Simulation summary

Compound & Symmetry & Case & Theory & Average DOS within approximately ±0.2 eV of the Fermi level [states/eV per atom] \\
\hline
titanium vanadium carbide TiVC$_{2}$ & R$\bar{3}$m & (10$\bar{1}$0)-oriented surface, 5.2 Å thick layer & r2SCAN & 0.518 \\